wurtzite AlN in P63mc, Ag on Al's site, charge -1, spin 1/2, about C3v symmetry, nucleus: Al with 4 N at 1.86 to 1.91 Å, 1.86 Å from the atom with the most spin, mean of 3 alike by r2SCAN on HSE06 geometries (remark: the isotropic part lacks core polarization) => ²⁷Al Fermi contact coupling A_iso -14.7 MHz, ²⁷Al dipolar hyperfine coupling b (A∥ = a_iso + 2b) 0.35 MHz